| formula | symmetry | functional | result |
|---|---|---|---|
| CdCeFrTe₃ | Cmcm | r2SCAN+rVV10 | average Bader volume of Fr 44.6 Å^3; average Bader volume of Ce 22.7 Å^3; average Bader volume of Cd 22.9 Å^3; average Bader volume of Te 49.2 Å^3 |
| Pd₉V₂Te | P4/mmm | r²SCAN | number of 5p electrons per tellurium atom in filled states 4.0; barycentre of the filled part of the Te 5p band referenced to the Fermi energy -4.89 eV |
| PtTa₂Ti₂ | I4/mmm | r²SCAN | bulk resistivity times mean free path along the axis where the product is largest 18.9 ×10⁻¹⁶ Ω m² |
| ZnBrCl | Cmc21 | r2SCAN+rVV10 | energy above hull (E_hull) 3 meV atom⁻¹; atomisation energy per atom 2.71 eV atom⁻¹; density 3.71 g/cm3 |
| Zn₁₂AuMg₁₆ | Cm | r²SCAN | average Bader charge of Mg 1.43 e; average Bader charge of Au -2.68 e; average Bader charge of Zn -1.69 e |
| Pd₄Ca₂Ge₃As | P4̄m2 | r²SCAN | Pd–Ge nearest-neighbor distance 2.46 Å; Pd–As nearest-neighbor distance 2.54 Å; Ca–Pd nearest-neighbor distance 3.29 Å |
| ordered Ba₃Sb₁.₅P₀.₅ | P2₁/c | r2SCAN+rVV10 shifted to the HSE06 gap | refractive index n (λ → ∞) 2.80; ε_inf 7.87; refractive index at 589 nm 3.78; zero-frequency electronic birefringence Δn(0) 0.093; Δn at 589 nm 0.269; direct absorption onset at α = 1 μm⁻¹ 1.53 eV |
| In₃MgLa₄ | I4/mmm | r²SCAN | interband contribution to ε2 at 0.5 eV 23; interband contribution to ε2 at 0.75 eV 33; interband contribution to ε2 at 1 eV 45; interband contribution to ε2 at 1.25 eV 40; interband contribution to ε2 at 1.5 eV 28; interband contribution to ε2 at 2 eV 21 |